Calculated properties

Compound & System & Theory & d(Pd–O_sulfuryl) [Å] & Pd–O(hydroxide) bond distance [Å] & Shortest Pd–OH2 bond length [Å] & Longest Pd–OH2 bond length [Å] \\
\hline
aqueous [Pd(SO4)(OH)(H2O)2]⁻ & square planar, singlet, ligand bound by 1 sulfuryl O; ligand, in any protonation state: sulfate & B3LYP-D4/C-PCM with no outer waters & 2.021 & 1.964 & 2.091 & 2.105 \\